HSE03 predicts that a (11-20) slab of TiAlO3 (R3c) (9.9 Å slab) has a net magnetic moment of 0.20 μB/atom.

DFT-PBE predicts that half-Heusler MnCoSb (F-43m) has a net magnetic moment of 1.00 μB/atom. Experiment gives MnCoSb (F-43m) a saturation moment per atom of 1.33 μB (C1b).